Sb solute in Ag under −1.5 GPa at T = 400 °C / PBEsol barriers and modes in the five-frequency model (remark: positive pressure is hydrostatic tension) / log₁₀ solute diffusivity (cm²/s) -14.58